First-principles data

Compound & Space group & Method & Result \\
\hline
SrAl$_3$Ge & #107 & r²SCAN & permittivity at 633 nm (ε1) 6.6; permittivity at 633 nm (ε2) 27 \\
SrNiRhSb2 & P4/nmm & r²SCAN & interband ε2 (0.5 eV) 51; interband ε2 (0.75 eV) 37; interband ε2 (1 eV) 29; interband ε2 (1.25 eV) 17; interband ε2 (1.5 eV) 11; interband ε2 (2 eV) 8.1 \\
NpSnBr$_6$ & #12 & r2SCAN+rVV10 & electron mass within layers 6.3 m_e; electron density of states mass 7.9 m_e; effective density of conduction states at 300 K 5.5e+20 per cm³; distance to the next conduction band of its spin 0.04 eV; hole mass 1.0 m_e; hole mass within layers 0.72 m_e \\
CaFeV(P$_2$O$_7$)$_2$ & #1 & r2SCAN+U & other spins edge below the valence band top 1.34 eV; other spins edge above the conduction band bottom 1.44 eV \\
CaRh2Sn & P4/mmm & r²SCAN & interband ε2 (3 eV) 8.2; interband ε2 (5 eV) 9.3 \\
Y$_4$SiAs$_2$Se & #119 & r²SCAN & volume 24.6 Å³/atom \\
SrCu2Si2 & I4/mmm & r²SCAN & plasma frequency 5.86 eV; rms Fermi velocity 8.60 ×10⁵ m/s; resistivity times mean free path 12.5 ×10⁻¹⁶ Ω m²; lowest plasma frequency 5.45 eV; highest plasma frequency 6.62 eV; resistivity times mean free path along best axis 10.3 ×10⁻¹⁶ Ω m² \\
ScCu$_4$P$_2$ & #136 & r²SCAN & formation energy -0.54 eV/atom \\